Simulation summary

BiSnCoSb (Pm, No. 6); MACE-MPA-0 (machine-learned potential); volume: 29.4 Å3/atom